First-principles data

- Cd6Zn2Se5Te3 in P3m1, +1.5% shear strain between [0001] and [1-100]: HSE06 computed lowest direct band-gap energy E_dir 0.919 eV, energy difference ΔE with respect to the unstrained lattice -0.185 meV/atom, σ_shear 0.216 GPa
- NbBaP2 in R-3m, #166: r2SCAN+SOC mean atomic volume 22.6 Å³/atom
- Ga2CuSbS2 in I-4m2, #119: PET-MAD-S 1.6 (machine-learned potential) mean atomic volume 21.9 Å³/atom
- CoNi2Cu2 in P-3m1: EAM (force field) lowest optical phonon frequency at Γ (imaginary shown as negative) 68.64 cm^-1
- Pt2NiAgCo8 in P2/m: optB88-vdW (remark: doubtful: it includes the strain energy of another functional's geometry) enthalpy of formation 0.10 eV per atom
- MoTiY2CSi2 in Cm, #8, Cm atomic arrangement with 100% mixed pairs: HSE06 computed E_gap 0.00 eV
- AlPt2 in Pmma, #51, +3% (001) biaxial strain, out-of-plane dimension fixed: r²SCAN electronic DOS in a window of about ±0.4 eV centered on the Fermi energy 0.265 states/eV per atom, energy difference ΔE with respect to the unstrained lattice 37.91 meV/atom, mean biaxial stress (tension positive) 12.60 GPa
- BaFe4O7 in P63/m, +0.75% uniaxial strain along [1-100]: GGA-PBEsol (remark: not the ground state) net magnetization 1.00 μB/atom
- Co2PtAl5 in I4/mmm, #139: HSE06 elastic constant C33 171.9 GPa, elastic constant C44 61.57 GPa, ν_VRH 0.319, polycrystalline longitudinal sound velocity 5.878 km s⁻¹, transverse acoustic velocity vT in polycrystalline form 3.033 km s⁻¹, Debye temperature from elastic constants 429.1 K
- Ni2PtCoMn2 in P4mm, #99: HSE06 computed E_gap 0.00 eV
- ZnCa2Sb2 in C2/m, #12, +1% (010) biaxial strain: HSE06 mean atomic volume 28.1 Å³/atom
- SiP2O6F2 in P-3, +0.75% biaxial strain in the (0001) plane: r2SCAN+D3(BJ) mean atomic volume 11.2 Å³/atom
- Co4ZnMgS8 in F-43m, #216, -3% (111) biaxial strain, out-of-plane dimension fixed: r²SCAN computed lowest direct band-gap energy E_dir 1.117 eV
- Pd2SrAsP3 in Imm2, #44, +1.6% (010) biaxial strain: r²SCAN longest center-to-vertex distance in the As coordination polyhedron 2.542 Å, relative change in the (010) interplanar spacing -1.194 %
- NiRb2BrCl2I in Amm2, #38: GGA-PBEsol (remark: doubtful) mh* (harmonic average over directions) 3.815 m0
- Nb2CSe2 in P-3m1, #164: PBEsol+DMFT max. long-lived d moment (PM state) 0.071 μ_B, largest instantaneous d-shell magnetic moment 1.670 μ_B, quasiparticle mass enhancement factor m*/mb 1.056